Computed values

unimolecular rate theory on ωB97M-V//PBE0-D3(BJ) predicts that gaseous BH2N(CH3)2 (partial pressure 10 Pa in 100 Pa of N2) (remark: this method missed its lab check on main-group rates; faster routes may be missing) has a log10 of an upper bound on the total one-step unimolecular decomposition rate in s⁻¹ (100 °C) of -32.0, a log10 of an upper bound on the total one-step unimolecular decomposition rate in s⁻¹ (200 °C) of -21.0, a log10 of an upper bound on the total one-step unimolecular decomposition rate in s⁻¹ (300 °C) of -13.8, a log10 of an upper bound on the total one-step unimolecular decomposition rate in s⁻¹ (400 °C) of -8.8 and a temperature at which an upper bound on the total one-step unimolecular decomposition rate reaches 0.01 s⁻¹ of 620 °C.
unimolecular rate theory on ωB97M-V//PBE0-D3(BJ) predicts that gaseous CH3CH2CH3 (partial pressure 10 Pa in 100 Pa of N2) (remark: this method missed its lab check on main-group rates) has a log10 of an upper bound on the total one-step unimolecular decomposition rate in s⁻¹ (100 °C) of -32.6, a log10 of an upper bound on the total one-step unimolecular decomposition rate in s⁻¹ (200 °C) of -21.6, a log10 of an upper bound on the total one-step unimolecular decomposition rate in s⁻¹ (300 °C) of -14.4, a log10 of an upper bound on the total one-step unimolecular decomposition rate in s⁻¹ (400 °C) of -9.5 and a temperature at which an upper bound on the total one-step unimolecular decomposition rate reaches 0.01 s⁻¹ of 665 °C.
unimolecular rate theory on ωB97M(2)//PBE0-D3(BJ) predicts that gaseous NbOCl3 (partial pressure 10 Pa in 100 Pa of N2) (remark: the same calculation in ωB97M-V missed its lab check on main-group rates) has a log10 of an upper bound on the total one-step unimolecular decomposition rate in s⁻¹ (100 °C) of -43.4, a log10 of an upper bound on the total one-step unimolecular decomposition rate in s⁻¹ (200 °C) of -30.9, a log10 of an upper bound on the total one-step unimolecular decomposition rate in s⁻¹ (300 °C) of -22.9 and a log10 of an upper bound on the total one-step unimolecular decomposition rate in s⁻¹ (400 °C) of -17.4.
unimolecular rate theory on ωB97M(2)//PBE0-D3(BJ) predicts that gaseous Al(CH3)I2 (10 Pa in 100 Pa of N2) (remark: the same calculation in ωB97M-V missed its lab check on main-group rates) has a log10 of an upper bound on the total one-step unimolecular decomposition rate in s⁻¹ (100 °C) of -29.2, a log10 of an upper bound on the total one-step unimolecular decomposition rate in s⁻¹ (200 °C) of -19.4, a log10 of an upper bound on the total one-step unimolecular decomposition rate in s⁻¹ (300 °C) of -13.1, a log10 of an upper bound on the total one-step unimolecular decomposition rate in s⁻¹ (400 °C) of -8.9 and a temperature at which an upper bound on the total one-step unimolecular decomposition rate reaches 0.01 s⁻¹ of 690 °C.
unimolecular rate theory on ωB97M(2)//PBE0-D3(BJ) gives gaseous RuOF2 (10 Pa in 100 Pa of N2) (remark: the same calculation in ωB97M-V missed its lab check on main-group rates; the fastest channel needs a change of spin, so may be far slower; a ground state's spin is unsure) a log10 of an upper bound on the total one-step unimolecular decomposition rate in s⁻¹ (100 °C) of -43.4, a log10 of an upper bound on the total one-step unimolecular decomposition rate in s⁻¹ (200 °C) of -31.6, a log10 of an upper bound on the total one-step unimolecular decomposition rate in s⁻¹ (300 °C) of -23.9 and a log10 of an upper bound on the total one-step unimolecular decomposition rate in s⁻¹ (400 °C) of -18.6.
unimolecular rate theory on ωB97M(2)//PBE0-D3(BJ) predicts that gaseous PtF5 (partial pressure 10 Pa in 100 Pa of N2) (remark: the same calculation in ωB97M-V missed its lab check on main-group rates; spin-orbit coupling is treated only roughly) has a log10 of an upper bound on the total one-step unimolecular decomposition rate in s⁻¹ (100 °C) of -3.5, a log10 of an upper bound on the total one-step unimolecular decomposition rate in s⁻¹ (200 °C) of -0.2, a log10 of an upper bound on the total one-step unimolecular decomposition rate in s⁻¹ (300 °C) of 1.8, a log10 of an upper bound on the total one-step unimolecular decomposition rate in s⁻¹ (400 °C) of 3.2 and a temperature at which an upper bound on the total one-step unimolecular decomposition rate reaches 0.01 s⁻¹ of 140 °C.
unimolecular rate theory on PBE0-D3(BJ) gives gaseous SiClF3 (partial pressure 10 Pa in 100 Pa of N2) (remark: the same calculation in ωB97M-V missed its lab check on main-group rates) a log10 of an upper bound on the total one-step unimolecular decomposition rate in s⁻¹ (100 °C) of -50.0, a log10 of an upper bound on the total one-step unimolecular decomposition rate in s⁻¹ (200 °C) of -36.1, a log10 of an upper bound on the total one-step unimolecular decomposition rate in s⁻¹ (300 °C) of -27.2 and a log10 of an upper bound on the total one-step unimolecular decomposition rate in s⁻¹ (400 °C) of -21.0.
unimolecular rate theory on r2SCAN-D4//PBE0-D3(BJ) gives gaseous HfCl4 (partial pressure 10 Pa in 100 Pa of N2) (remark: the same calculation in ωB97M-V missed its lab check on main-group rates) a log10 of an upper bound on the total one-step unimolecular decomposition rate in s⁻¹ (100 °C) of -53.3, a log10 of an upper bound on the total one-step unimolecular decomposition rate in s⁻¹ (200 °C) of -38.5, a log10 of an upper bound on the total one-step unimolecular decomposition rate in s⁻¹ (300 °C) of -28.9 and a log10 of an upper bound on the total one-step unimolecular decomposition rate in s⁻¹ (400 °C) of -22.3.
unimolecular rate theory on PBE0-D3(BJ) predicts that gaseous Ni(iPr-dad)2 (10 Pa in 100 Pa of N2, iPr-dad: 1,4-diisopropyl-1,4-diazabutadiene) (remark: the same calculation in ωB97M-V missed its lab check on main-group rates; the fastest channel needs a change of spin, so may be far slower; a ground state's spin is unsure) has a log10 of an upper bound on the total one-step unimolecular decomposition rate in s⁻¹ (100 °C) of -11.0, a log10 of an upper bound on the total one-step unimolecular decomposition rate in s⁻¹ (200 °C) of -4.6, a log10 of an upper bound on the total one-step unimolecular decomposition rate in s⁻¹ (300 °C) of -0.4, a log10 of an upper bound on the total one-step unimolecular decomposition rate in s⁻¹ (400 °C) of 2.6 and a temperature at which an upper bound on the total one-step unimolecular decomposition rate reaches 0.01 s⁻¹ of 260 °C.
unimolecular rate theory on PBE0-D3(BJ) predicts that gaseous AlCl2F (partial pressure 10 Pa in 100 Pa of N2) (remark: the same calculation in ωB97M-V missed its lab check on main-group rates) has a log10 of an upper bound on the total one-step unimolecular decomposition rate in s⁻¹ (100 °C) of -51.4, a log10 of an upper bound on the total one-step unimolecular decomposition rate in s⁻¹ (200 °C) of -37.8, a log10 of an upper bound on the total one-step unimolecular decomposition rate in s⁻¹ (300 °C) of -29.0 and a log10 of an upper bound on the total one-step unimolecular decomposition rate in s⁻¹ (400 °C) of -22.9.
unimolecular rate theory on ωB97M(2)//PBE0-D3(BJ) gives gaseous Pt(CH3)2(CO)2 (partial pressure 10 Pa in 100 Pa of N2) (remark: the same calculation in ωB97M-V missed its lab check on main-group rates) a log10 of an upper bound on the total one-step unimolecular decomposition rate in s⁻¹ (100 °C) of -2.4, a log10 of an upper bound on the total one-step unimolecular decomposition rate in s⁻¹ (200 °C) of 1.6, a log10 of an upper bound on the total one-step unimolecular decomposition rate in s⁻¹ (300 °C) of 3.7, a log10 of an upper bound on the total one-step unimolecular decomposition rate in s⁻¹ (400 °C) of 4.8 and a temperature at which an upper bound on the total one-step unimolecular decomposition rate reaches 0.01 s⁻¹ of 105 °C.
unimolecular rate theory on ωB97M(2)//PBE0-D3(BJ) gives gaseous Ru(CH2CHCH2)2(cod) (10 Pa in 100 Pa of N2, cod: 1,5-cyclooctadiene) (remark: the same calculation in ωB97M-V missed its lab check on main-group rates; faster routes may be missing) a log10 of an upper bound on the total one-step unimolecular decomposition rate in s⁻¹ (100 °C) of -15.6, a log10 of an upper bound on the total one-step unimolecular decomposition rate in s⁻¹ (200 °C) of -7.9, a log10 of an upper bound on the total one-step unimolecular decomposition rate in s⁻¹ (300 °C) of -2.9, a log10 of an upper bound on the total one-step unimolecular decomposition rate in s⁻¹ (400 °C) of 0.6 and a temperature at which an upper bound on the total one-step unimolecular decomposition rate reaches 0.01 s⁻¹ of 325 °C.
unimolecular rate theory on r2SCAN-D4//PBE0-D3(BJ) predicts that gaseous cyclo[CH(CH3)CH2CH2CH2CH2CH2] (partial pressure 10 Pa in 100 Pa of N2) (remark: the same calculation in ωB97M-V missed its lab check on main-group rates; faster routes may be missing) has a log10 of an upper bound on the total one-step unimolecular decomposition rate in s⁻¹ (100 °C) of -27.3, a log10 of an upper bound on the total one-step unimolecular decomposition rate in s⁻¹ (200 °C) of -17.4, a log10 of an upper bound on the total one-step unimolecular decomposition rate in s⁻¹ (300 °C) of -11.0, a log10 of an upper bound on the total one-step unimolecular decomposition rate in s⁻¹ (400 °C) of -6.4 and a temperature at which an upper bound on the total one-step unimolecular decomposition rate reaches 0.01 s⁻¹ of 540 °C.
unimolecular rate theory on r2SCAN-D4//PBE0-D3(BJ) gives gaseous CH3CHCHCCH (partial pressure 10 Pa in 100 Pa of N2) (remark: the same calculation in ωB97M-V missed its lab check on main-group rates; faster routes may be missing) a log10 of an upper bound on the total one-step unimolecular decomposition rate in s⁻¹ (100 °C) of -28.1, a log10 of an upper bound on the total one-step unimolecular decomposition rate in s⁻¹ (200 °C) of -18.7, a log10 of an upper bound on the total one-step unimolecular decomposition rate in s⁻¹ (300 °C) of -12.5, a log10 of an upper bound on the total one-step unimolecular decomposition rate in s⁻¹ (400 °C) of -8.1 and a temperature at which an upper bound on the total one-step unimolecular decomposition rate reaches 0.01 s⁻¹ of 615 °C.
unimolecular rate theory on PBE0-D3(BJ) gives gaseous CH3C(O)CHO (partial pressure 10 Pa in 100 Pa of N2) (remark: the same calculation in ωB97M-V missed its lab check on main-group rates; faster routes may be missing) a log10 of an upper bound on the total one-step unimolecular decomposition rate in s⁻¹ (100 °C) of -22.5, a log10 of an upper bound on the total one-step unimolecular decomposition rate in s⁻¹ (200 °C) of -14.1, a log10 of an upper bound on the total one-step unimolecular decomposition rate in s⁻¹ (300 °C) of -8.8, a log10 of an upper bound on the total one-step unimolecular decomposition rate in s⁻¹ (400 °C) of -5.2 and a temperature at which an upper bound on the total one-step unimolecular decomposition rate reaches 0.01 s⁻¹ of 530 °C.
unimolecular rate theory on PBE0-D3(BJ) predicts that gaseous HfCp2Cl2 (partial pressure 10 Pa in 100 Pa of N2) (remark: the same calculation in ωB97M-V missed its lab check on main-group rates) has a log10 of an upper bound on the total one-step unimolecular decomposition rate in s⁻¹ (100 °C) of -31.1, a log10 of an upper bound on the total one-step unimolecular decomposition rate in s⁻¹ (200 °C) of -20.2, a log10 of an upper bound on the total one-step unimolecular decomposition rate in s⁻¹ (300 °C) of -13.0, a log10 of an upper bound on the total one-step unimolecular decomposition rate in s⁻¹ (400 °C) of -8.1 and a temperature at which an upper bound on the total one-step unimolecular decomposition rate reaches 0.01 s⁻¹ of 585 °C.